First-principles data

PBE run on zinc(II) oxide (ZnO), two-dimensional crystal finished: conduction band minimum below the vacuum level = 3.61 eV
PBEsol run on BiInBr6, two-dimensional crystal, strained +1.2% along both in-plane axes finished: softest optical mode frequency at q = 0 (negative if unstable) = 27.82 cm^-1